AM05 gives cubic MnRuNiAl [F-43m, #216] a C12 of 161.8 GPa, a C44 of 135.0 GPa, a maximum site-projected spin moment of 3.075 μ_B, a polycrystalline Poisson's ratio ν (Hill average) of 0.290, a polycrystalline longitudinal elastic wave velocity v_l of 6.433 km s⁻¹ and a v_t (polycrystal) of 3.496 km s⁻¹.

BEEF-vdW predicts that trigonal manganese ditelluride [P-3m1, #164] has a C12 of 17.26 GPa, a C13 of 19.05 GPa, a C33 of 28.51 GPa, a C44 of 8.34 GPa, a maximum site-projected spin moment of 3.391 μ_B and a polycrystalline Poisson's ratio ν (Hill average) of 0.312. In experiments on MnTe2 (cubic, Pa-3), the ordered moment is 5 μB (for Mn, 4.2 K).

PBEsol predicts that tetragonal CoRuAg [I4mm, #107] has a C12 of 97.00 GPa, a C13 of 150.0 GPa, a C33 of 258.6 GPa, a C44 of 98.95 GPa, a maximum site-projected spin moment of 0.205 μ_B and a polycrystalline Poisson's ratio ν (Hill average) of 0.298.

PBEsol gives tetragonal MgCoGa [I4mm, #107] a C12 of 83.48 GPa, a C13 of 59.38 GPa, a C33 of 114.4 GPa, a C44 of 79.38 GPa, a maximum site-projected spin moment of 0.495 μ_B and a polycrystalline Poisson's ratio ν (Hill average) of 0.238.

PBEsol gives rhombohedral MnFe2Pt [R-3m, #166] (remark: not the ground state) a C12 of 160.2 GPa, a C13 of 87.91 GPa, a C33 of 290.0 GPa, a C44 of 65.78 GPa, a maximum site-projected spin moment of 2.825 μ_B and a polycrystalline Poisson's ratio ν (Hill average) of 0.324.

GAM predicts that cubic Ta2CrCo [Fm-3m, #225] has a C12 of 140.5 GPa, a C44 of 106.8 GPa, a maximum site-projected spin moment of 1.275 μ_B, a polycrystalline Poisson's ratio ν (Hill average) of 0.284, a polycrystalline longitudinal elastic wave velocity v_l of 5.134 km s⁻¹ and a v_t (polycrystal) of 2.820 km s⁻¹.

PBEsol predicts that tetragonal TiMnRu2 [P4/mmm, #123] has a C12 of 126.8 GPa, a C13 of 172.4 GPa, a C33 of 364.4 GPa, a C44 of 134.6 GPa, a maximum site-projected spin moment of 3.026 μ_B and a polycrystalline Poisson's ratio ν (Hill average) of 0.285.

PBEsol gives Ni2AuCu [P4/mmm] a C12 of 167.7 GPa, a C13 of 173.0 GPa, a C33 of 251.4 GPa, a C44 of 105.2 GPa, a maximum site-projected spin moment of 0.362 μ_B and a polycrystalline Poisson's ratio ν (Hill average) of 0.343.